Computed values

1. 4H-SiC in P63mc, magnesium replacing silicon neighboring nitrogen replacing carbon, 4H polytype, charge 0, spin 1/2, on the hexagonal site of C and the quasi-cubic site of Si, about C1 symmetry, nucleus: Si with 4 C at 1.85 to 1.88 Å, 1.85 Å from the atom with the most spin, mean of 2 alike: PBEsol on HSE06 geometries (remark: the isotropic part lacks core polarization) isotropic ²⁹Si hyperfine coupling a 15.7 MHz, axial ²⁹Si hyperfine coupling b (A∥ = a + 2b) -0.54 MHz